r2SCAN meta-GGA gives the 193Ir Mössbauer resonance in Pt4IrNi4 (#139) a quadrupole splitting (Ir) of 2.06 mm/s, a field gradient Vzz (Ir) of 13.4 ×10²¹ V/m² and a field gradient's asymmetry (Ir) of 0.00.
r²SCAN+rVV10 predicts that YSbTe (#129) has a formation energy of -1.31 eV/atom.
r2SCAN meta-GGA gives Ca6PN2 (#12) an electrons per atom (filled shells, P 3p) of 4.9, a band centre from the Fermi level (filled shells, P 3p) of -2.63 eV, an electrons per atom (filled shells, N 2p) of 4.9 and a band centre from the Fermi level (filled shells, N 2p) of -2.32 eV.
r²SCAN with HSE06 band edges predicts that a N-on-O substitution in NdSO5H (#14) (site 4e at 0.2 0.07 0.95, in the growth that favours it most) has a formation energy with Fermi level at valence band top (charge +2) of -0.11 eV.